crystal, system, theory, remark, "Mg 2p3/2 binding energy (referenced to the vacuum level of the adsorbate-free surface, calibrated to one measured line) [eV]"
clean MgO(100), "surface Mg atom (bonded to 4 O, and to F and C of the adsorbate; 0.1 Å above the adsorbate-free surface's top heavy atom) beside reacted CF2 (split into CO (with O from the slab, on Mg) and 2 × F (on Mg)), coverage 0.71 × 10¹⁴ cm⁻²", PBEsol ΔSCF on r2SCAN+rVV10 geometries, "its lab check passed, but had no case like this; its calibration, in a metal, may not carry over; other products may be lower", 53.96
a-InGaZnO4 (6.9 OH/nm²), "Mg atom (bonded to 6 C, and to 2 O of the surface) of intact adsorbed MgCp2, coverage 0.86 × 10¹⁴ cm⁻²", r2SCAN ΔSCF on r2SCAN+rVV10 geometries, "its lab check passed, but had no case like this; one small patch, and a learned potential made the glass; the surface is metastable, as it has a lower form; partly dissociated, with a bond stretched by over 18%; its calibration, in a metal, may not carry over; a bond of the surface opens", 55.31
clean Si(100)-p(2×2) surface with asymmetric dimers, "Mg atom (bonded to 4 C, and to 2 Si of the surface) of intact adsorbed MgCp2, coverage 0.85 × 10¹⁴ cm⁻²", PBEsol ΔSCF on r2SCAN+rVV10 geometries, "its lab check passed, but had no case like this; partly dissociated, with a bond stretched by over 18%; its calibration, in a metal, may not carry over", 55.81
"hydroxylated α-cristobalite SiO2(101) (single silanols, 4.9 OH/nm²)", "Mg atom (in HMgO; bonded to O, and to 3 O of the surface) of the adsorbed product of the step O-Mg(C5H5)* + H2O → O-Mg(OH)* + CpH (earlier: MgCp2 binds at O-H and loses Cp as CpH), coverage 0.61 × 10¹⁴ cm⁻²", HSE06 ΔSCF on r2SCAN+rVV10 geometries, "its lab check passed, but had no case like this; its calibration, in a metal, may not carry over; the product may have lower forms", 56.84